LAK on r2SCAN+rVV10 geometries gives HfS2 (P-3m1) with 4.17% of the Hf sites occupied by Nb (6.2×10²⁰ cm⁻³) (bulk layered crystal, periodic array of neutral dopants, at the undoped r2SCAN+rVV10 lattice, site symmetry 2/m, no spin-orbit coupling) (remark: not checked against measurements; another form is close in energy, and other methods may prefer it) a calculated average energy of the lowest majority-spin Nb d gap state above the VB edge of 0.75 eV, a calculated bottom of the lowest majority-spin Nb d level in the gap (above the valence band edge) of 0.70 eV, a calculated lowest majority-spin Nb d defect level in the band gap, top relative to the VBM of 0.78 eV, an occupancy of the lowest-lying majority-spin Nb d gap state of 100 % and a share on Nb of the lowest majority-spin Nb d level in the gap of 62 %.